Ba3PuRe2N8 (P-3m1) by HSE06 => computed band gap 2.08 eV
PuTlGeO<sub>5</sub> (P-1) by HSE06 => computed band gap 1.79 eV
Rh3PuO6 (Cmmm) by HSE06 => computed band gap 0.00 eV
OsPr<sub>2</sub>NaO<sub>6</sub> (P2<sub>1</sub>/c) by HSE06 (remark: 4f levels left out) => computed band gap 2.74 eV
Cu<sub>2</sub>CeRbF<sub>8</sub> (I422) by r²SCAN+U => computed band gap 0.09 eV
Ag<sub>7</sub>Cu (P4/mmm) by r²SCAN => computed band gap 0.00 eV
TaNa<sub>3</sub>SeS<sub>3</sub> (R3m) by HSE06 => computed band gap 4.06 eV
Mn<sub>3</sub>Y<sub>2</sub>Si<sub>5</sub> (P4/mnc) by r²SCAN => computed band gap 0.00 eV
low-temperature Ru<sub>2</sub>Ge<sub>3</sub> by HSE06 => computed band gap 0.87 eV [measured: band gap = 0.52 eV (orthorhombic, resistivity vs temperature)]
barium manganate (P2<sub>1</sub>2<sub>1</sub>2<sub>1</sub>) by HSE06 => computed band gap 1.84 eV
C<sub>18</sub>H<sub>14</sub>ClF<sub>3</sub>O<sub>2</sub> (P2<sub>1</sub>) by HSE06 => computed band gap 4.55 eV
NiGeB<sub>2</sub>O<sub>6</sub> (R-3) by HSE06 => computed band gap 5.72 eV